tetragonal In₄NP₂Sb (space group P4̄m2); PBE (remark: doubtful); density of states within about 0.2 eV of the Fermi level 0.105 states/eV per atom